Calculated properties

the (100) tetragonal NaRbO surface (space group P4/nmm) (6.1 Å thick film) was studied in SCAN (remark: doubtful: it includes the strain energy of another functional's geometry), where its surface energy per unit area equals 0.5 J/m².
the (100) tetragonal CoFe<sub>8</sub> surface (space group I4/mmm) (8.4 Å thick film) was studied in SevenNet-0 (machine-learned potential), where its surface energy per unit area equals 1.9 J/m².
The (110) surface of CaLa4Ag5 (space group P4/mmm) (5.2 Å film) was studied in DFT-r2SCAN, where its surface energy per unit area equals 0.8 J/m².
The (10-10) surface of Ag5Se (space group P-62m) (13.1 Å film) was studied in AM05 (remark: doubtful: it includes the strain energy of another functional's geometry), where its surface energy per unit area equals 1.0 J/m².
The (110) surface of Rh3Ni (space group Pmmm) (6.5 Å film) was studied in DFT (LDA) (remark: doubtful: it includes the strain energy of another functional's geometry), where its surface energy per unit area equals 2.7 J/m².
the (100) triclinic GaFrSSe surface (space group P-1) (11.1 Å thick film) was studied in DFT-PBEsol, where its surface energy per unit area equals 0.4 J/m².
Within r²SCAN+D3(BJ)-ATM, the (11-20) trigonal Zn<sub>3</sub>CdSe<sub>2</sub>Te<sub>2</sub> surface (space group P3m1) (6.3 Å thick film) is found to have a surface energy per unit area of 0.3 J/m².
Within DFT-r2SCAN, the (100) orthorhombic UO<sub>3</sub> surface (space group P2<sub>1</sub>2<sub>1</sub>2<sub>1</sub>) (5.2 Å thick film) is found to have a surface energy per unit area of 0.5 J/m².
the (11-20) rhombohedral Pd<sub>3</sub>Co<sub>5</sub> surface (space group R3m) (5.2 Å thick film) was studied in MACE-MPA-0 (machine-learned potential), where its surface energy per unit area equals 1.8 J/m².
the (110) tetragonal InIr<sub>4</sub>Y<sub>5</sub> surface (space group P4/mmm) (9.4 Å thick film) was studied in rev-vdW-DF2 (remark: doubtful: it includes the strain energy of another functional's geometry), where its surface energy per unit area equals 1.4 J/m².
the (11-20) rhombohedral ZnRh<sub>2</sub>Ba<sub>2</sub> surface (space group R-3m) (4.4 Å thick film) was studied in GAM (remark: doubtful: it includes the strain energy of another functional's geometry), where its surface energy per unit area equals 0.5 J/m².
Within DFT-HSE06, the (110) orthorhombic IrTi<sub>3</sub>O surface (space group Cmcm) (11.4 Å thick film) (remark: doubtful: it includes the strain energy of another functional's geometry) is found to have a surface energy per unit area of 2.3 J/m².
Within PET-OMat-S (machine-learned potential), the (100) monoclinic CdK<sub>2</sub>SbH surface (space group P2<sub>1</sub>/m) (21.2 Å thick film) is found to have a surface energy per unit area of 0.1 J/m².
Within DFT (LDA), the (100) surface of AgCu2Al2 (space group P4/mbm) (7.1 Å film) (remark: doubtful: it includes the strain energy of another functional's geometry) is found to have a surface energy per unit area of 1.6 J/m².
Within HSE12s, the (11-20) rhombohedral NiPd<sub>2</sub>Ge<sub>4</sub> surface (space group R-3m) (3.9 Å thick film) (remark: doubtful: it includes the strain energy of another functional's geometry) is found to have a surface energy per unit area of 1.0 J/m².
the (101) tetragonal Hf<sub>3</sub>Ge<sub>2</sub> surface (space group P4/mbm) (4.9 Å thick film) was studied in DFT-HSE06 (remark: doubtful: it includes the strain energy of another functional's geometry), where its surface energy per unit area equals 2.2 J/m².
Within optPBE-vdW, the (101) tetragonal TaCaGe surface (space group P4/nmm) (7.2 Å thick film) (remark: doubtful: it includes the strain energy of another functional's geometry) is found to have a surface energy per unit area of 1.7 J/m².
the (11-20) trigonal SnHgSe surface (space group P3m1) (4.1 Å thick film) was studied in DFT-r2SCAN, where its surface energy per unit area equals 0.2 J/m².
the (11-20) rhombohedral AgAuPt<sub>2</sub>Sc<sub>4</sub> surface (space group R-3m) (7.0 Å thick film) was studied in r²SCAN+SOC (remark: doubtful: it includes the strain energy of another functional's geometry), where its surface energy per unit area equals 1.2 J/m².
Within DFT-r2SCAN, the (010) orthorhombic Al<sub>2</sub>Pd<sub>8</sub>Hf surface (space group Immm) (10.3 Å thick film) is found to have a surface energy per unit area of 1.9 J/m².
the (100) monoclinic Mo<sub>2</sub>V<sub>5</sub> surface (space group C2/m) (4.5 Å thick film) was studied in vdW-DF2 (remark: doubtful: it includes the strain energy of another functional's geometry), where its surface energy per unit area equals 2.5 J/m².
the (100) orthorhombic AlGa<sub>2</sub>Sb<sub>3</sub> surface (space group Cmc2<sub>1</sub>) (13.0 Å thick film) was studied in DFT-HSE06, where its surface energy per unit area equals 0.5 J/m².
the (0001) rhombohedral Ni<sub>3</sub>Nb surface (space group R-3m) (19.2 Å thick film) was studied in HSE12 (remark: doubtful: it includes the strain energy of another functional's geometry), where its surface energy per unit area equals 2.4 J/m².
Within DFT-PBEsol, the (010) monoclinic Ga<sub>2</sub>SeTe<sub>2</sub> surface (space group Cc) (7.0 Å thick film) is found to have a surface energy per unit area of 0.5 J/m².